DFT results

AlNbO4(010) slab (Pbcn), t_film = 16.9 Å by MACE-MPA-0 (machine-learned potential) => surface energy 0.91 J/m2